Computed values

Q: What does LDA give for orthorhombic As4 Os1 [C2221, #20] (remark: doubtful: the gap is so narrow that the bands may be inverted)?
A: The hole mass (harmonic mean over directions) is 0.417 m_e.

Task: estimate the r²SCAN result for rhombohedral S5 Se3 Sn3 Zr1 [R3m, #160].
Answer: hole mass (harmonic mean over directions) 0.508 m_e